Computed values

Hf$_{2}$Nb$_{2}$TaTi$_{3}$C$_{8}$ [P1] / HSE12+SOC (remark: doubtful: it includes the strain energy of another functional's geometry) / energy of mixing ΔE$_{mix}$ (reference states: HfNbTi$_{2}$C$_{4}$ and HfNbTa$_{2}$C$_{4}$, both in space group C2/m): -12.04 meV/atom